O$_\text{i}$-Ge$_\text{Si}$ in low quartz (SiO$_2$) (charge +2, spin 1, about C1 symmetry, nucleus: O with 1 O at 1.22 Å and 1 Si at 1.93 Å, 1.22 Å from the atom with the most spin) was studied in PBEsol on HSE06 geometries, where its isotropic part of the ¹⁷O hyperfine tensor equals -23.4 MHz, its ¹⁷O dipolar hyperfine coupling T (A∥ = a$_{iso}$ + 2T) equals 31.3 MHz, its eQV_zz/h at the ¹⁷O nucleus equals -9.49 MHz and its net spin within the atom's Voronoi cell equals 0.698 electrons.
H$_\text{i}$-Vac$_\text{Al}$ in sapphire (Al$_2$O$_3$) (charge 0, spin 1, about C1 symmetry, nucleus: O with 3 Al at 1.80 to 1.88 Å, 2.8 Å from the atom with the most spin) was studied in hybrid DFT (HSE06) (remark: the ground state is unsure), where its isotropic part of the ¹⁷O hyperfine tensor equals -6.10 MHz, its ¹⁷O dipolar hyperfine coupling T (A∥ = a$_{iso}$ + 2T) equals -3.73 MHz, its eQV_zz/h at the ¹⁷O nucleus equals -1.79 MHz, its asymmetry parameter η equals 0.88, its net spin within the atom's Voronoi cell equals 0.051 electrons and its net s-electron spin within the atom's projector augmented-wave sphere equals 0.002 electrons.